First-principles data

At the HSE06@PBE level, tetragonal HfO4Si [I4_1/amd] (+2.25% shear deformation between [100] and [001]) shows a calculated smallest direct gap of 7.642 eV.